DFT results

La3EuO4Se2 in Pm / r²SCAN / ΔHf -3.23 eV atom⁻¹
Pt2AuS2Cl2 in C2/m / r2SCAN+D4 / ΔHf -0.43 eV atom⁻¹